DFT results

Formula; Case; Theory; Remark; Result
a-GaZnO (Ga:Zn = 5:1); "Ga atom (neighbours O at 1.90, 1.91, 1.94 and 1.95 Å; nearest metal Ga at 2.66 Å; 2.36 Å from the defect) at an O vacancy (charge +1; the missing O was bonded to 3 Ga; nearest metals Ga at 1.9 Å, Ga at 2.1 Å, Ga at 2.4 Å, Ga at 2.4 Å and Ga at 3.2 Å)"; LAK on r2SCAN geometries; "a learned potential made the glass; this form is never the stable one in HSE06"; "spin-up minus spin-down s-electron count in the atomic PAW sphere 0.050 electrons; p contribution to the atom's net spin in its projector augmented-wave (PAW) sphere 0.058 electrons; d contribution to the atomic spin moment inside the PAW sphere 0.018 electrons"
N-for-O substitution in amorphous In-Zn oxide with 1 In to every 1 Zn; at an O site with original bond lengths of 1.97, 1.98 and 2.02 Å (Zn–O) and 2.21 Å (In–O); HISS; "a learned potential made the glass; not checked against measurements, and a related check on crystals missed; a single hole may be bound too weakly; one site in one model"; effective electron–electron correlation energy U -0.27 eV
iPr-dad adsorbed on Al/Co-terminated CoAl(110); iPr-dad: 1,4-diisopropyl-1,4-diazabutadiene; optB88-vdW//rev-vdW-DF2; the same calculation in rev-vdW-DF2 missed its lab check on binding energies; "harmonic Gibbs free energy of adsorption at 10 Pa and 200 °C -1.64 eV; harmonic Gibbs free energy of adsorption at 10 Pa and 300 °C -1.31 eV; harmonic Gibbs free energy of adsorption at 10 Pa and 400 °C -0.99 eV"
free-standing (0001)-cut membrane of corundum-structured Al2O3 (R-3c) comprising 8 cationic layers; indexing cell 4.8 Å × 4.8 Å × 13.0 Å, HCl uptake of 1 per 20 Å² per side; r2SCAN+rVV10; not checked against measurements; "average bond distance of surface chlorine coordinated by 1 cation 2.09 Å; avg. Bader charge of surface Cl (1-fold cation-coordinated) -0.80 e; average metal–oxygen bond distance for surface O bonded to 3 cations 1.80 Å; mean net Bader charge of surface O coordinated to 3 metal atoms -1.66 e; mean metal–ligand bond length of surface OH species attached to 3 metal centres 1.96 Å; mean Bader charge qB of surface OH species shared by 3 metal centres -0.87 e"
Si(001)-2×1 with H background coverage around the reaction site and one Sb surface atom at the nearest like site not bonded to that site; reaction Cl* + H* → HCl(g) (recombinative desorption) at the two atoms of one dimer (Si-Cl and Si-H), no H bonded to Sb, surface unit cell of 2.36 nm²; transition-state theory on HSE06-D3(BJ)//r2SCAN+rVV10; "r2SCAN+rVV10 missed its lab check on barriers; the products lie above the transition state; the saddle may be that of another motion"; "log₁₀ of the first-order rate constant for barrier crossing at 400 °C, in s⁻¹ -5.6; log₁₀ of the first-order rate constant for barrier crossing at 600 °C, in s⁻¹ -0.9; log₁₀ of the first-order rate constant for barrier crossing at 800 °C, in s⁻¹ 2.1; log₁₀ of the first-order rate constant for barrier crossing at 1000 °C, in s⁻¹ 4.1"
freestanding ZrO2 membrane with (010) faces and 6 cation layers, derived from the polar oIII polymorph (Pca2_1); clean slab at -1.5% equibiaxial strain, polar axis along [001]; r2SCAN+rVV10; "the same calculation in HSE06 missed its lab check; the k-mesh can miss a band edge"; ionisation energy from the bulk band edge (mean of both faces) 7.53 eV
gas-phase ion-pair process e⁻ + Bi(NH2)3 → Bi(NH2)2⁺ + NH2⁻ + e⁻; -; CCSD(T)//ωB97X-D3(BJ); not checked against measurements; thermodynamic threshold (T = 0 K) 8.34 eV
gas-phase ion-pair dissociation e⁻ + SiF2 → SiF⁺ + F⁻ + e⁻; -; PBE0-D3(BJ)//ωB97X-D3(BJ); not checked against measurements; thermodynamic threshold (T = 0 K) 10.70 eV
freestanding HfO2 membrane with (111) faces and 8 cation layers, derived from the polar oIII polymorph (Pca2_1); polarized along c, with OH⁻ and H⁺ bound to the positive and negative surfaces respectively, each at a coverage of 1 per 45 Å²; r2SCAN+rVV10; not checked against measurements; "effective coordination number in cation layer 7, counted from the positively polarized surface 6.8; effective coordination number in cation layer 8, counted from the positively polarized surface 5.9"
the gas-phase dissociation HfCl4(CO) → HfCl3(CO) + Cl; -; ωB97M-V//ωB97X-D3(BJ); not checked against measurements; bond dissociation energy (BDE) at 0 K 4.71 eV
Ge; interstitial B atom, defect charge of +1; DFT (PBEsol); "from a small supercell, whose images affect the defect strongly; the host's gap nearly or wholly closes in this functional; the force constants are rough"; "smallest eigenvalue of the on-site force-constant matrix of B 5.7 eV/Å²; intermediate principal on-site spring constant k_mid of boron 5.7 eV/Å²; maximum principal value of the onsite force-constant tensor Φii of the boron atom 11.9 eV/Å²"
tetragonal polymorph of ZrO2 (P42/nmc) with germanium replacing 6.25% of the host cations; on a (111) polar-phase template at -1% epitaxial strain, in its own energetically favored orientation, one Zr30Ge2O64 quasirandom configuration; DFT (PBEsol); the same calculation in r2SCAN+rVV10 missed its lab check; energy above the polar Pca2_1 film -20.5 meV per formula unit